First-principles data

HSE06@PBE predicts that HZO (0 1 0) (space group #59) (7.2 Å film) has an IP of 7.17 eV.
PBE+D3(BJ) gives the (100) surface of BAl2As2Sb (space group Imm2) (7.8 Å film) an IP of 5.21 eV.
When AlAs (F-43m) is measured, the ionisation energy is 6 eV. LDA gives the (110) surface of zinc-blende AlAs (space group F-43m) (12.2 Å film) an IP of 5.53 eV.
PBEsol predicts that hexagonal lanthanum oxysulfide (10-11) (9.3 Å film) has an IP of 4.87 eV.
PBEsol gives the (010) surface of Ge2STe (space group Cm) (6.0 Å film) an IP of 5.06 eV.
PBEsol gives KO3Cl (1 0 0) (space group #62) (13.8 Å film) an IP of 6.53 eV.
PBE+D3(BJ) predicts that a freestanding sheet of In2SeS (space group #8) (2 layers) (remark: doubtful) has an IP of 5.91 eV.
PBE gives Na4H3F (1 1 0) (space group #123) (4.8 Å film) an IP of 4.27 eV.
PBEsol predicts that the (11-20) surface of TlInS2-II (space group R-3m) (5.8 Å film) has an IP of 4.84 eV.
PBE+D3(BJ) predicts that a freestanding sheet of α-mercuric iodide (2 layers) has an IP of 5.97 eV.
HSE06@PBE predicts that the (11-20) surface of CuPt-ordered Ga2PAs (space group R3m) (6.0 Å film) has an IP of 5.58 eV.
PBE gives the (001) surface of CaMoO4 (space group I41/a) (13.8 Å film) an IP of 7.10 eV.
r2SCAN gives TiWO5 (1 0 0) (space group #31) (3.8 Å film) an IP of 7.29 eV.
LDA gives a sheet of Sc2F3Br3 (space group R3) (5 layers) (remark: doubtful) an IP of 3.86 eV.
HSE06 predicts that Pb2SnSe3 (11-20) (space group #164) (8.5 Å film) has an IP of 4.77 eV.
PBEsol gives PbSn2O3 (0 1 0) (space group #11) (3.9 Å film) an IP of 4.99 eV.
Measurements on CdS (P63mc) find an ionisation energy of 7.21 eV. HSE06@PBE predicts that the (11-20) facet of greenockite (cadmium sulfide) (10.3 Å film) has an IP of 6.72 eV.
PBEsol predicts that Ba3In2O6 (1 0 1) (space group #139) (4.1 Å film) has an IP of 4.53 eV.
PBE+D3(BJ) predicts that a freestanding sheet of SnSSe (space group #8) (2 layers) (remark: doubtful) has an IP of 6.15 eV.
r2SCAN gives GaAlNAs (11-20) (space group #160) (3.6 Å film) an IP of 5.88 eV.
When the (110) surface of GaSb (F-43m) is measured, the ionisation energy is 4.76 eV (single crystal, (110) face, photoelectric threshold). PBEsol gives zinc-blende gallium antimonide (1 1 0) (4.4 Å film) an IP of 4.74 eV.
PBEsol gives GeSiN2O (0 1 0) (space group #9) (11.4 Å film) an IP of 6.64 eV.
r2SCAN gives Cd5STe4 (11-20) (space group #160) (4.6 Å film) an IP of 5.76 eV.
PW91 predicts that In2AlN3 (1 0 0) (space group #36) (15.3 Å film) has an IP of 5.12 eV.
r2SCAN+rVV10 predicts that a freestanding sheet of Sn2BiNbO6 (space group #146) (2 layers) (remark: doubtful) has an IP of 5.26 eV.
Measurements on TiO2 (anatase, I41/amd) find an ionisation energy of 7.3 eV (valence band maximum relative to vacuum). LDA gives the (100) surface of TiO2(B) (space group C2/m) (17.6 Å film) an IP of 7.78 eV.
Measurements on CsBr (Pm-3m) find an ionisation energy of 7.29 eV (photoelectric threshold). LDA+SOC gives the (110) surface of CsCl-type CsBr (space group Pm-3m) (9.0 Å film) an IP of 5.29 eV.
SCAN predicts that a sheet of InGaS2 (remark: doubtful) has an IP of 6.70 eV.
HSE06@PBE gives SnGe4STe4 (0 1 0) (space group #8) (8.4 Å film) an IP of 5.05 eV.
PBE predicts that zinc-blende SiGe (1 1 0) (3.9 Å film, hydrogen-capped) has an IP of 4.99 eV.
PBE+D4 predicts that the (001) surface of beta-GaAlO3 (space group C2/m) (16.8 Å film) has an IP of 7.15 eV.
r2SCAN predicts that the (110) surface of PdAsSe (space group P213) (4.3 Å film) has an IP of 5.07 eV.